orthorhombic PtLuGe (Pnma, no. 62) by r2SCAN meta-GGA -> least Grüneisen parameter of a zone-centre line above 50 cm⁻¹ 0.73, highest zone-centre line's Grüneisen parameter 1.68, highest zone-centre line's slope with pressure 2.87 cm⁻¹ per GPa, highest vibration at Γ, without the longitudinal shift 237 cm⁻¹, highest Raman-active line's slope with pressure 2.87 cm⁻¹ per GPa, bulk modulus under hydrostatic pressure 138 GPa
trigonal InGeTe3 (P-31m, no. 162) by r2SCAN+rVV10 -> least Grüneisen parameter of a zone-centre line above 50 cm⁻¹ -0.38, highest zone-centre line's Grüneisen parameter 0.33, highest Raman-active line's slope with pressure 4.18 cm⁻¹ per GPa, highest zone-centre line's slope with pressure 4.18 cm⁻¹ per GPa, highest vibration at Γ, without the longitudinal shift 286 cm⁻¹, bulk modulus under hydrostatic pressure 23 GPa